First-principles data

When Ca on Ga's site next to Sc on Ga's site in wurtzite GaN (P63mc) (charge 0, spin 1/2, about C1 symmetry, nucleus: Ga with 4 N at 1.92 to 1.96 Å, 1.96 Å from the atom with the most spin, the higher in isotropic coupling's size of 2 such) is calculated with DD-PBE0 on HSE06 geometries, the ⁶⁹Ga quadrupole coupling constant is 20.7 MHz and the spin density integrated over the atom's Voronoi cell is -0.007 electrons.
When Pb on Ga's site in beta-Ga2O3 (C2/m) (charge 0, spin 1/2, on the Ga site with 6 O at a mean 2.00 Å, about Cs symmetry, nucleus: Ga with 6 O at 1.92 to 2.08 Å, 6.13 Å from the atom with the most spin, mean of 2 alike) is calculated with DD-PBE0 on HSE06 geometries (remark: this charge is never the stable one), the ⁶⁹Ga quadrupole coupling constant is 8.72 MHz and the spin density integrated over the atom's Voronoi cell is 0.001 electrons.